DFT results

According to r2SCAN, AgRuO$_3$ in R$\bar{3}$ (remark: elastically unstable) has a stiffness matrix element C$_{15}$ of 0.0 GPa.
At the r2SCAN level, Ba2AuZn in Amm2 shows a ratio of absorption cross-section to particle volume for a small sphere suspended in water at wavelengths of 400 to 700 nm of 42 μm²/μm³ and a ratio of absorption cross-section to particle volume for a small sphere suspended in water at wavelengths of 700 to 1350 nm of 6.2 μm²/μm³.
According to r2SCAN, LaAuOTe in P4/nmm has an n-type DOS effective mass of 0.28 m_e, an effective DOS N$_c$ (T = 300 K) of 3.7e+18 cm^-3, a gap to the next-higher conduction band of 0.63 eV, a hole effective mass m$_h$* of 0.46 m_e, an effective hole mass for density of states calculations of 1.3 m_e and an effective density of states for holes at T = 300 K of 3.8e+19 cm^-3.
At the r2SCAN level, SrLaCuAlO5 in Pbcm shows a mean local plus induced spin moment per Cu atom of 0.62 μ_B.
According to r2SCAN, MnNi2Pd in P4/mmm has a 3d-projected local density of states at the Fermi level per eV per manganese atom of 0.20, a 3d-projected local density of states at the Fermi level per eV per nickel atom of 0.55 and a 4d-projected local density of states at the Fermi level per eV per palladium atom of 0.19.
According to r2SCAN, Ba2MgAu4In3 in P-4m2 has an EFG tensor eigenvalue V$_{zz}$ for Ba of -1.67 ×10²¹ V/m², a (V$_{xx}$ − V$_{yy}$)/V$_{zz}$ at the Ba site of 0.24, a magnitude of the Ba quadrupole coupling constant of 9.53 MHz, a Ba NQR frequency ν$_{NQR}$ (highest line) of 4.81 MHz, an EFG tensor eigenvalue V$_{zz}$ for Mg of 1.52 ×10²¹ V/m² and a (V$_{xx}$ − V$_{yy}$)/V$_{zz}$ at the Mg site of 0.00.
At the r2SCAN level, Y$_2$RhIn$_8$ in P4/mmm shows a 450 nm reflectance of 63 %, a 550 nm reflectance of 66 %, a 633 nm reflectance of 64 % and a 650 nm reflectance of 64 %.
At the r2SCAN+rVV10 level, K$_2$ThPuSe$_4$ in P2/m shows a net spin moment of 0.00 μB/atom.
At the r2SCAN level, Mg$_2$Pt$_5$Cu in I4/mmm shows a ratio of absorption cross-section to particle volume for a small sphere suspended in water at wavelengths of 400 to 700 nm of 16 μm²/μm³ and a ratio of absorption cross-section to particle volume for a small sphere suspended in water at wavelengths of 700 to 1350 nm of 4.8 μm²/μm³.
According to r2SCAN+rVV10, RbPbPSe$_4$ in P2$_1$/m has a minimum P–Se interatomic distance of 2.20 Å, a minimum Pb–Se interatomic distance of 3.03 Å and a minimum Rb–Se interatomic distance of 3.47 Å.
According to r2SCAN, Sr$_2$Cu$_2$Ga$_3$ in C2/m has an ε$_1$ at 633 nm of -4.8 and a dielectric loss factor ε″ at 633 nm wavelength of 18.
According to r2SCAN shifted to the HSE06 gap, KPuF6 in P-31c has a static refractive index n(0) of 1.47, a high-frequency dielectric constant of 2.15, a refractive index at 589 nm of 1.48, a birefringence in the long-wavelength limit of 0.018, an optical anisotropy Δn (589 nm) of 0.019 and an Abbe value of 50.
According to r2SCAN, Cu$_2$SnS$_3$ in Fdd2 has a shear modulus of 29.3 GPa, a Young modulus of 77.7 GPa, a Poisson ratio of 0.33, a calculated density of 4.74 g cm⁻³, a bulk modulus of elasticity of 74.7 GPa and an A$_U$ of 0.91. In the lab, Cu2SnS3 (cubic, F-43m) shows a density of 4.69 g/cm³ (X-ray density from lattice parameters).
At the r2SCAN+rVV10 level, Y3SnSe2 in Immm shows a stiffness matrix element C$_{44}$ of 29.4 GPa, a stiffness matrix element C$_{55}$ of 76.6 GPa and a stiffness matrix element C$_{66}$ of 32.7 GPa.
At the HSE06 level, Nd2O2S in P-3m1 (remark: 4f levels left out) shows a calculated direct band gap of 4.49 eV.
According to r2SCAN, AuBiAs in P3m1 has an electron occupation of the 4s subshell per arsenic atom of 1.8, a centre of gravity of the occupied As 4s states with respect to the Fermi energy of -10.63 eV, an electron occupation of the 4p subshell per arsenic atom of 3.6 and a centre of gravity of the occupied As 4p states with respect to the Fermi energy of -3.02 eV.
At the r2SCAN level, KAl$_9$O$_{14}$ in P2$_1$/c shows a stiffness matrix element C$_{11}$ of 253 GPa, a stiffness matrix element C$_{12}$ of 99.5 GPa, a stiffness matrix element C$_{13}$ of 117 GPa, a stiffness matrix element C$_{22}$ of 247 GPa, a stiffness matrix element C$_{23}$ of 127 GPa and a stiffness matrix element C$_{33}$ of 322 GPa.
According to r2SCAN, Ni$_2$PdZn$_8$ in Cmmm has an ε$_1$ at 633 nm of -9.6 and a dielectric loss factor ε″ at 633 nm wavelength of 11.
At the r2SCAN level, Y$_3$MgAg$_2$ in P4/mmm shows a heat of formation of -0.24 eV/atom.
According to r2SCAN+rVV10, TlInSnBr$_6$ in P312 has a volume of 35.5 Å^3/atom.
According to r2SCAN, SrPdSn in Pnma has an unscreened Drude plasma frequency ħω_p of 3.37 eV, a minimum unscreened plasma energy over polarizations of 2.90 eV, an energy of the lowest-lying plasmon of 11.74 eV, a plasmonic figure of merit −ε′/ε″ at 633 nm of 0.13, a total solar absorptance of an opaque surface of 44 % and a VLT (10 nm film) of 38 %.
According to r2SCAN+rVV10, CsYbAlTe$_3$ in Cmcm has a DOS at the Fermi level of 0.43 per eV per atom.
At the r2SCAN level, CaYCo$_2$Si$_4$ in Amm2 shows a 450 nm reflectance of 41 %, a 550 nm reflectance of 36 %, a 633 nm reflectance of 45 % and a 650 nm reflectance of 46 %.
According to r2SCAN, NbNi$_{15}$Sn$_4$ in P4/mmm has an imaginary part of the dielectric constant due to interband transitions at 3 eV of 13 and an imaginary part of the dielectric constant due to interband transitions at 5 eV of 8.2.
At the GW (G0W0@r2SCAN) level, AgPSe3 in C2/m shows a calculated direct band gap of 1.76 eV, a quasiparticle renormalization factor Z at the VBM of 0.75, a quasiparticle renormalization factor Z at the CBM of 0.75, a calculated E$_g$^SOC of 1.57 eV and a calculated spin-orbit-corrected direct band-gap energy of 1.76 eV.
At the r2SCAN level, LaYZnGa in F$\bar{4}$3m shows a bulk modulus of 60 GPa.
According to r2SCAN+U, Co$_7$(TeO$_3$)$_4$Br$_6$ in C2/c has an effective density of states for holes at T = 300 K of 4.2e+20 cm^-3, an energy separation to the next valence band of the same spin of 0.00 eV and an energy distance to the opposite-spin VBM of 0.02 eV.
At the r2SCAN level, Sr5PtAg2 in C2/c shows an electron occupation of the 5d subshell per platinum atom of 9.6, a centre of gravity of the occupied Pt 5d states with respect to the Fermi energy of -2.88 eV, an electron occupation of the 4d subshell per silver atom of 9.9 and a centre of gravity of the occupied Ag 4d states with respect to the Fermi energy of -4.92 eV.
According to r2SCAN, HfPt$_2$ in Cmcm has a stiffness matrix element C$_{44}$ of 14.0 GPa, a stiffness matrix element C$_{55}$ of 74.2 GPa and a stiffness matrix element C$_{66}$ of 69.2 GPa.
According to r2SCAN, Na$_2$ZnGe in Cmcm has an ε$_1$ at 633 nm of 21 and a dielectric loss factor ε″ at 633 nm wavelength of 16.
According to r2SCAN+rVV10, CaInBi in Pnma has a volume of 30.8 Å^3/atom.
According to r2SCAN, La3MnIn3Ge2 in P-62m has a maximum ρλ over the transport axes of 57.8 ×10⁻¹⁶ Ω m².